DFT results

formula; space group; system; theory; remark; theoretical Eg [eV]; experiment
SrCaZn₂Cl₈; I4̄, No. 82; -; DD-r²SCANH; -; 7.53; -
La₃In₄Ge₂; C2/m, No. 12; -; r²SCAN; -; 0.00; -
BaMg₂LaFe; P4/mmm, No. 123; under biaxial strain of +2% in the (001) plane, other dimensions fixed; HSE; -; 0.00; -
GeF₄; I4̄3m, No. 217; at 2 GPa; DD-r²SCANH; -; 12.14; -
HfO2; Pnma; -; GGA-PBEsol; -; 4.60; HfO2 (phase not stated): band gap = 5.8 eV (approximate value)
BaPd₂Sb₂; I4/mmm, No. 139; +3.6% [100] uniaxial strain; GGA-PBEsol; -; 0.00; -
Sn₂Pb₅Si; Pmm2, No. 25; -; HSE; -; 0.00; -
In₂Al₄PSb₅; P3m1, No. 156; -; r²SCAN; doubtful: the gap is so narrow that the bands may be crossed or inverted; 0.06; -
Sr₃Bi₂O₈; R3̄m, No. 166; lattice parameters set to Sr₃V₂O₈ values; PBE0; -; 3.73; -
Sr₃PtIn₃Sn₂; P6̄2m, No. 189; +1% strain along [0001], no Poisson relaxation; revTPSS; -; 0.00; -
Cs₃K₂AgSb₂; R3̄m, No. 166; -1.2% equibiaxial strain in (101̄0); GW (G0W0 from r²SCAN); -; 2.01; -
antifluorite K₂O; Fm3̄m, No. 225; -; sX-LDA; -; 2.69; -
SbGaBr₆; R3̄, No. 148; -; HSE; -; 2.12; -
C₄O₂Se₄; P2₁/c, No. 14; -; HSE06+D3; -; 3.50; -
CdSnZn₂Te₄; I4̄, No. 82; -; HSE; -; 0.89; -
LuGeTeO6; P312; on the lattice of LaGeTeO6; WC; -; 0.00; -
AgAlGeO₄; I4̄, No. 82; I4̄-type order, 33% pairs of dissimilar atoms; GGA-PBEsol; -; 0.77; -
SbNO; I2₁2₁2₁, No. 24; -4.5% [001] uniaxial strain; HSE; -; 2.59; -
6R-TaSe₂; R3m, No. 160; under biaxial strain of +1% in the (0001) plane, other dimensions fixed; DFT-LDA; -; 0.00; unstrained TaSe2 (2H, P63/mmc): band gap = 0 eV (a metal, no gap)
Nb8Au; I4/mmm; -1% biaxial strain in the (001) plane; r²SCAN+SOC; -; 0.00; -
FeSi2; Cmce; -; HSE; -; 1.65; band gap = 0.85 eV (β, direct)
IrGa; P6₃/mmc, No. 194; -; HSE03; -; 0.00; -
C8H5ClN4; P-1; -; HSE06+D3(BJ); -; 3.89; -
Sc₄ZrAg; P4/mmm, No. 123; +0.8% equibiaxial strain in (001); r²SCAN; -; 0.00; -
WGeO₄; Pnna, No. 52; +1% equibiaxial strain in (001); HSE; -; 2.05; -
BeSe₂; Pnnm, No. 58; at 4 GPa; PBE0; -; 1.65; -
C₃H₆NSb; C2/c, No. 15; at 2 GPa; BEEF-vdW; -; 3.48; -
O1-NiO₂; -; -; HSE06+D3(BJ); -; 2.35; -
CrS₂; Fmm2, No. 42; lattice parameters set to VS₂ values; HSE06+D3(BJ); -; 0.43; -
LaMnSiN; P4/nmm, No. 129; nonmagnetic calculation; HSE12; -; 0.00; -
CaTiPb₂O₆; P4mm, No. 99; -; DFT-LDA; -; 0.50; -
CoPd; R3̄m, No. 166; at 9 GPa; r²SCAN; -; 0.00; Pd0.5Co0.5 (alloy) at ambient pressure: band gap = 0 eV (metallic, no gap)